First-principles data

Q: What does rev-vdW-DF2 give for the reaction H2* + O* → OH* + H* on Si-terminated Mo3Si(110) precovered with 14.8 Si per nm² (1.35 nm² cell) (remark: the layer has a lower arrangement that the search missed; the barrier may be too high, as the path starts above the reactants' lowest state; the surface itself rearranges; a lower path, on which other bonds change too, may exist)?
A: The H-H distance in the transition state (breaking bond) is 0.95 Å, the H-O distance in the transition state (forming bond) is 1.35 Å, the magnitude of the transition state's imaginary frequency (rigid slab) is 1117 cm-1, the net Bader charge on the adsorbate in the transition state is -1.54 e and the zero-point correction to the forward barrier is 0.04 eV.